- HF2⁻-mediated Si–O bond scission in the SiO2 model cluster Si(OH)3-OSiH3 in water, 2 further explicit waters, etchant at 1 mol/L, associative path: ωB97M-V/SMD//B3LYP-D4 (remark: this method missed its lab check) Gibbs free energy of the reactant complex relative to the separated reactants at 25 °C 1.4 kJ mol⁻¹, Gibbs free energy of the first transition state (Si-F bond formation) relative to the separated reactants at 25 °C 38.8 kJ mol⁻¹, Gibbs energy change from the separated reactants to the first intermediate (adduct) at 25 °C 25.7 kJ mol⁻¹, Gibbs free energy of the second transition state (H transfer) relative to the separated reactants at 25 °C 34.2 kJ mol⁻¹, ΔG of the second intermediate vs. separated reactants (adduct, 25 °C) 33.2 kJ mol⁻¹, G(TS3, Si-O breaking) − ΣG(isolated reactants) at 25 °C 40.6 kJ mol⁻¹